At the r2SCAN+rVV10 level, triclinic C₈H₈O₂ (#2) shows a shear modulus of 6.5 GPa, a Young's modulus of 17.0 GPa, a Poisson ratio of 0.30, a density of 1.42 g/cm³, a hydrostatic bulk modulus of 11.5 GPa and a universal anisotropy index of 11.

At the DFT-r2SCAN level, LaCuSeS (P21/c) shows a shear modulus of 34.7 GPa, a Young's modulus of 88.9 GPa, a Poisson ratio of 0.28, a density of 5.98 g/cm³, a hydrostatic bulk modulus of 66.0 GPa and a universal anisotropy index of 0.69.